First-principles data

formula  case  theory  remark  mean initial-state O 1s binding-energy shift (relative to the same atoms without the defect) [eV]
a-In–Ga–Zn–O with cation ratio In:Ga:Zn = 3:1:1  12 O atoms (those within 4 Å of the defect) at an O vacancy holding one H (charge +1; as H on metal; the missing O was bonded to 3 In and 1 Zn; nearest metals In at 2.1 Å, In at 2.2 Å, Zn at 2.6 Å, In at 2.7 Å and Zn at 2.9 Å)  DFT (r2SCAN)  not checked against measurements; a learned potential made the glass; without the cell's charged background, about 0.2 eV higher per unit of positive charge  0.07
a-In–Ga–Zn–O with cation ratio In:Ga:Zn = 3:2:1  12 O atoms (those within 4 Å of the defect) at an O vacancy (charge 0; the missing O was bonded to 1 In, 1 Ga and 1 Zn; nearest metals Zn at 1.6 Å, Ga at 1.6 Å, In at 2.2 Å, Ga at 3.2 Å and Ga at 3.7 Å)  DFT (r2SCAN)  not checked against measurements; a learned potential made the glass  -0.02
a-In–Ga–Zn–O with cation ratio In:Ga:Zn = 1:4:1  13 non-hydroxyl O atoms (those within 4 Å of the defect) at interstitial H (charge -1; as a hydroxyl; nearest metals Ga at 2.5 Å, Zn at 2.5 Å, Ga at 2.5 Å, Ga at 2.5 Å and Ga at 2.7 Å)  DFT (r2SCAN)  not checked against measurements; a learned potential made the glass; metals trap two of the electrons, and in HSE06 such forms are almost never as stable as charge +1; includes a lasting rearrangement of the glass; without the cell's charged background, about 0.2 eV higher per unit of positive charge  -0.07
a-In–Ga–Zn–O with cation ratio In:Ga:Zn = 1:3:6  12 O atoms (those within 4 Å of the defect) at interstitial H (charge -1; as H on metal; nearest metals Zn at 1.7 Å, Zn at 1.9 Å, Zn at 2.0 Å, Zn at 3.1 Å and Zn at 3.4 Å)  DFT (r2SCAN)  not checked against measurements; a learned potential made the glass; usually not the lowest form at this charge; includes a lasting rearrangement of the glass; without the cell's charged background, about 0.2 eV higher per unit of positive charge  0.10